With r2SCAN, we obtain for the 119Sn Mössbauer spectrum of As2 Cu1 Sn1 (No. 31) an isomer shift against CaSnO3 or SnO2 (Sn) of 2.06 mm/s, a quadrupole splitting (Sn) of 0.65 mm/s, a field gradient Vzz (Sn) of -7.73 ×10²¹ V/m² and a field gradient's asymmetry (Sn) of 0.26.
With r2SCAN+rVV10, we obtain for the 119Sn Mössbauer spectrum of YInSn2Cl8 (P-1) an isomer shift against CaSnO3 or SnO2 (Sn) of 3.96 mm/s, a quadrupole splitting (Sn) of 1.17 mm/s, a field gradient Vzz (Sn) of -14.1 ×10²¹ V/m² and a field gradient's asymmetry (Sn) of 0.19.
Calculations on the 119Sn Mössbauer spectrum of C14H12Cl4Sn (No. 15) with r2SCAN+rVV10 yield an isomer shift against CaSnO3 or SnO2 (Sn) of 1.77 mm/s, a quadrupole splitting (Sn) of 3.25 mm/s, a field gradient Vzz (Sn) of -38.6 ×10²¹ V/m² and a field gradient's asymmetry (Sn) of 0.32.
With r2SCAN, we obtain for the 119Sn Mössbauer spectrum of Sn1 Ti2 Zn2 (No. 65) an isomer shift against CaSnO3 or SnO2 (Sn) of 1.59 mm/s, a quadrupole splitting (Sn) of -1.20 mm/s, a field gradient Vzz (Sn) of 12.8 ×10²¹ V/m² and a field gradient's asymmetry (Sn) of 0.91.
With r2SCAN, we obtain for the 119Sn Mössbauer spectrum of Er1 Pd1 Sn1 (No. 189) an isomer shift against CaSnO3 or SnO2 (Sn) of 1.68 mm/s, a quadrupole splitting (Sn) of -0.80 mm/s, a field gradient Vzz (Sn) of 9.03 ×10²¹ V/m² and a field gradient's asymmetry (Sn) of 0.62.
Calculations on the 119Sn Mössbauer spectrum of Ru1 Si1 Sn1 Y2 (No. 12) with r2SCAN yield an isomer shift against CaSnO3 or SnO2 (Sn) of 1.79 mm/s, a quadrupole splitting (Sn) of -1.22 mm/s, a field gradient Vzz (Sn) of 14.7 ×10²¹ V/m² and a field gradient's asymmetry (Sn) of 0.15.
Calculations on the 119Sn Mössbauer spectrum of La2 O2 Se3 Sn1 (No. 62) with r2SCAN yield an isomer shift against CaSnO3 or SnO2 (Sn) of 1.63 mm/s, a quadrupole splitting (Sn) of 1.14 mm/s, a field gradient Vzz (Sn) of -13.0 ×10²¹ V/m² and a field gradient's asymmetry (Sn) of 0.57.
Calculations on the 119Sn Mössbauer spectrum of Cu2 Sn1 Sr1 (No. 166) with r2SCAN yield an isomer shift against CaSnO3 or SnO2 (Sn) of 1.51 mm/s, a quadrupole splitting (Sn) of -0.47 mm/s, a field gradient Vzz (Sn) of 5.71 ×10²¹ V/m² and a field gradient's asymmetry (Sn) of 0.00.
With r2SCAN+rVV10, we obtain for the 119Sn Mössbauer spectrum of Sn1 Te1 Y1 (No. 129) an isomer shift against CaSnO3 or SnO2 (Sn) of 2.11 mm/s, a quadrupole splitting (Sn) of 1.68 mm/s, a field gradient Vzz (Sn) of -20.3 ×10²¹ V/m² and a field gradient's asymmetry (Sn) of 0.00.
Calculations on the 119Sn Mössbauer spectrum of Au1 Ir1 Sn4 (No. 123) with r2SCAN yield an isomer shift against CaSnO3 or SnO2 (Sn) of 2.13 mm/s, a quadrupole splitting (Sn) of 0.99 mm/s, a field gradient Vzz (Sn) of 10.4 ×10²¹ V/m² and a field gradient's asymmetry (Sn) of 0.97.
Calculations on the 119Sn Mössbauer spectrum of Au3 Pd4 Sn2 (No. 12) with r2SCAN yield an isomer shift against CaSnO3 or SnO2 (Sn) of 1.64 mm/s, a quadrupole splitting (Sn) of -0.71 mm/s, a field gradient Vzz (Sn) of 7.96 ×10²¹ V/m² and a field gradient's asymmetry (Sn) of 0.66.
Calculations on the 119Sn Mössbauer spectrum of Mg1 Ni1 Sn2 (No. 63) with r2SCAN yield an isomer shift against CaSnO3 or SnO2 (Sn) of 2.03 mm/s, a quadrupole splitting (Sn) of -0.83 mm/s, a field gradient Vzz (Sn) of 10.0 ×10²¹ V/m² and a field gradient's asymmetry (Sn) of 0.10.
Calculations on the 119Sn Mössbauer spectrum of Al2 Sn2 Y3 (No. 71) with r2SCAN yield an isomer shift against CaSnO3 or SnO2 (Sn) of 1.76 mm/s, a quadrupole splitting (Sn) of -0.64 mm/s, a field gradient Vzz (Sn) of 6.71 ×10²¹ V/m² and a field gradient's asymmetry (Sn) of 0.97.
Calculations on the 119Sn Mössbauer spectrum of Ga1 Ni4 Sn1 (No. 26) with r2SCAN yield an isomer shift against CaSnO3 or SnO2 (Sn) of 1.38 mm/s, a quadrupole splitting (Sn) of -0.56 mm/s, a field gradient Vzz (Sn) of 6.70 ×10²¹ V/m² and a field gradient's asymmetry (Sn) of 0.04.
Calculations on the 119Sn Mössbauer spectrum of ScRhPtSn (F-43m) with r2SCAN yield an isomer shift against CaSnO3 or SnO2 (Sn) of 1.29 mm/s and a quadrupole splitting (Sn) of 0.00 mm/s.
With r2SCAN, we obtain for the 119Sn Mössbauer spectrum of Ca2 O4 Sn1 (No. 56) an isomer shift against CaSnO3 or SnO2 (Sn) of 0.10 mm/s, a quadrupole splitting (Sn) of 0.74 mm/s, a field gradient Vzz (Sn) of -8.53 ×10²¹ V/m² and a field gradient's asymmetry (Sn) of 0.49.
Calculations on the 119Sn Mössbauer spectrum of Br1 In1 S2 Sn1 (No. 11) with r2SCAN+rVV10 yield an isomer shift against CaSnO3 or SnO2 (Sn) of 3.52 mm/s, a quadrupole splitting (Sn) of 1.18 mm/s, a field gradient Vzz (Sn) of -14.2 ×10²¹ V/m² and a field gradient's asymmetry (Sn) of 0.16.
With r2SCAN+rVV10, we obtain for the 119Sn Mössbauer spectrum of MgSnP (C2/m) an isomer shift against CaSnO3 or SnO2 (Sn) of 1.87 mm/s, a quadrupole splitting (Sn) of -0.65 mm/s, a field gradient Vzz (Sn) of 7.80 ×10²¹ V/m² and a field gradient's asymmetry (Sn) of 0.13.
With r2SCAN, we obtain for the 119Sn Mössbauer spectrum of Ga1 Nb5 Sn2 (No. 140) an isomer shift against CaSnO3 or SnO2 (Sn) of 1.55 mm/s, a quadrupole splitting (Sn) of -0.87 mm/s, a field gradient Vzz (Sn) of 10.5 ×10²¹ V/m² and a field gradient's asymmetry (Sn) of 0.09.
Calculations on the 119Sn Mössbauer spectrum of Rh1 Sb4 Sn1 Zr10 (No. 97) with r2SCAN yield an isomer shift against CaSnO3 or SnO2 (Sn) of 1.60 mm/s, a quadrupole splitting (Sn) of -0.60 mm/s, a field gradient Vzz (Sn) of 7.24 ×10²¹ V/m² and a field gradient's asymmetry (Sn) of 0.00.
With r2SCAN, we obtain for the 119Sn Mössbauer spectrum of Ni2 Sn1 Y1 (No. 51) an isomer shift against CaSnO3 or SnO2 (Sn) of 1.79 mm/s, a quadrupole splitting (Sn) of -1.01 mm/s, a field gradient Vzz (Sn) of 11.1 ×10²¹ V/m² and a field gradient's asymmetry (Sn) of 0.78.
With r2SCAN+rVV10, we obtain for the 119Sn Mössbauer spectrum of SnS2 (R-3m) an isomer shift against CaSnO3 or SnO2 (Sn) of 1.08 mm/s, a quadrupole splitting (Sn) of -0.09 mm/s, a field gradient Vzz (Sn) of 1.05 ×10²¹ V/m² and a field gradient's asymmetry (Sn) of 0.00.
Calculations on the 119Sn Mössbauer spectrum of Ca3AgSn (Cmcm) with r2SCAN yield an isomer shift against CaSnO3 or SnO2 (Sn) of 1.98 mm/s, a quadrupole splitting (Sn) of -0.40 mm/s, a field gradient Vzz (Sn) of 4.77 ×10²¹ V/m² and a field gradient's asymmetry (Sn) of 0.19.
With r2SCAN+rVV10, we obtain for the 119Sn Mössbauer spectrum of Cs3 Sb3 Sn1 (No. 8) an isomer shift against CaSnO3 or SnO2 (Sn) of 2.39 mm/s, a quadrupole splitting (Sn) of 1.30 mm/s, a field gradient Vzz (Sn) of -15.3 ×10²¹ V/m² and a field gradient's asymmetry (Sn) of 0.40.
Calculations on the 119Sn Mössbauer spectrum of Cu1 Pd1 Sn2 Y1 (No. 119) with r2SCAN yield an isomer shift against CaSnO3 or SnO2 (Sn) of 1.67 mm/s, a quadrupole splitting (Sn) of -0.72 mm/s, a field gradient Vzz (Sn) of 8.56 ×10²¹ V/m² and a field gradient's asymmetry (Sn) of 0.27.
With r2SCAN, we obtain for the 119Sn Mössbauer spectrum of Al2 In1 S6 Sn1 (No. 15) an isomer shift against CaSnO3 or SnO2 (Sn) of 2.64 mm/s, a quadrupole splitting (Sn) of 0.24 mm/s, a field gradient Vzz (Sn) of -2.87 ×10²¹ V/m² and a field gradient's asymmetry (Sn) of 0.42.
Calculations on the 119Sn Mössbauer spectrum of Ir5 Si2 Sn1 Y2 (No. 127) with r2SCAN yield an isomer shift against CaSnO3 or SnO2 (Sn) of 1.35 mm/s, a quadrupole splitting (Sn) of -0.25 mm/s, a field gradient Vzz (Sn) of 3.00 ×10²¹ V/m² and a field gradient's asymmetry (Sn) of 0.00.
Calculations on the 119Sn Mössbauer spectrum of Ag4SnP10 (R3m) with r2SCAN yield an isomer shift against CaSnO3 or SnO2 (Sn) of 2.23 mm/s, a quadrupole splitting (Sn) of 0.97 mm/s, a field gradient Vzz (Sn) of -11.8 ×10²¹ V/m² and a field gradient's asymmetry (Sn) of 0.00.
With r2SCAN+rVV10, we obtain for the 119Sn Mössbauer spectrum of Hg1 Sn1 Te4 Tl2 (No. 121) an isomer shift against CaSnO3 or SnO2 (Sn) of 1.93 mm/s, a quadrupole splitting (Sn) of -0.06 mm/s, a field gradient Vzz (Sn) of 0.78 ×10²¹ V/m² and a field gradient's asymmetry (Sn) of 0.00.
Calculations on the 119Sn Mössbauer spectrum of Ag3In2Sn (Cmcm) with r2SCAN yield an isomer shift against CaSnO3 or SnO2 (Sn) of 2.39 mm/s, a quadrupole splitting (Sn) of 0.90 mm/s, a field gradient Vzz (Sn) of -10.1 ×10²¹ V/m² and a field gradient's asymmetry (Sn) of 0.68.
With r2SCAN+rVV10, we obtain for the 119Sn Mössbauer spectrum of Cs2 Mg1 S4 Sn1 (No. 82) an isomer shift against CaSnO3 or SnO2 (Sn) of 1.27 mm/s, a quadrupole splitting (Sn) of -0.46 mm/s, a field gradient Vzz (Sn) of 5.61 ×10²¹ V/m² and a field gradient's asymmetry (Sn) of 0.00.
With r2SCAN, we obtain for the 119Sn Mössbauer spectrum of F6 Sn1 Tl1 V1 (No. 1) an isomer shift against CaSnO3 or SnO2 (Sn) of 3.78 mm/s, a quadrupole splitting (Sn) of 1.32 mm/s, a field gradient Vzz (Sn) of -15.6 ×10²¹ V/m² and a field gradient's asymmetry (Sn) of 0.38.